First-principles data

DFT-r2SCAN run on β-CrHgO4 finished: density = 5.85 g/cm³, cohesive energy = 3.87 eV/atom; vs experiment: CrHgO4 (monoclinic): density = 6.06 g/cm³ (298 K)
r2SCAN+rVV10 run on half-Heusler TiRhSb [F-43m] finished: density = 8.03 g/cm³, energy above competing phases = -268 meV/atom, cohesive energy = 5.45 eV/atom
DFT-PBE run on PbAuNa4Sb [#160] finished: density = 5.39 g/cm³, energy above competing phases = 39 meV/atom, cohesive energy = 2.19 eV/atom, states at Fermi level = 0.25 per eV per atom
DFT-r2SCAN run on Sn2CuNi [#194] finished: density = 8.29 g/cm³, energy above competing phases = 7 meV/atom, cohesive energy = 3.87 eV/atom, states at Fermi level = 0.35 per eV per atom
DFT-r2SCAN run on Ga3InSe6 [#1] finished: density = 5.02 g/cm³, energy above competing phases = 11 meV/atom, cohesive energy = 3.30 eV/atom
DFT-r2SCAN run on Al5AgS8 [#216] finished: density = 3.20 g/cm³, energy above competing phases = 27 meV/atom, cohesive energy = 4.30 eV/atom; vs experiment: Ag0.5Al2.5S4 (alloy, spinel, Fd-3m): density = 3.26 g/cm³ (X-ray density)
DFT-PBE run on Pb2Rh [#139] finished: density = 11.74 g/cm³, energy above competing phases = 67 meV/atom, cohesive energy = 3.86 eV/atom, states at Fermi level = 0.83 per eV per atom
DFT-r2SCAN run on NbAgS2 [#160] finished: density = 6.01 g/cm³, energy above competing phases = 48 meV/atom, cohesive energy = 4.70 eV/atom, states at Fermi level = 0.03 per eV per atom
DFT-r2SCAN run on wurtzite LiF finished: density = 2.19 g/cm³, energy above competing phases = 32 meV/atom, cohesive energy = 4.37 eV/atom; vs experiment: LiF (Fm-3m): density = 2.639 g/cm³ (single crystal, 298 K), cohesive energy = 852 kJ/mol, or 4.42 eV per atom (atomization energy of the solid, per formula unit)
DFT-r2SCAN run on 321 phase Nb3CAs2 finished: density = 7.91 g/cm³, energy above competing phases = -16 meV/atom, cohesive energy = 6.22 eV/atom, states at Fermi level = 0.24 per eV per atom
DFT-r2SCAN run on Li2Th(CN2)3 [P6322] finished: density = 3.92 g/cm³, cohesive energy = 5.79 eV/atom
DFT-r2SCAN run on KPt7C15N15 [#5] finished: density = 4.28 g/cm³, energy above competing phases = 188 meV/atom, cohesive energy = 5.82 eV/atom
r2SCAN+rVV10 run on Sn2TeSe [#40] finished: density = 6.10 g/cm³, cohesive energy = 3.35 eV/atom
DFT-r2SCAN run on Th2CuN3 [#166] finished: density = 8.94 g/cm³, cohesive energy = 6.38 eV/atom
r2SCAN+rVV10 run on SbSeCl [#62] finished: density = 4.78 g/cm³, cohesive energy = 2.93 eV/atom
DFT-r2SCAN run on Zn4SeS3 [P-43m] finished: density = 4.46 g/cm³, energy above competing phases = 8 meV/atom, cohesive energy = 3.10 eV/atom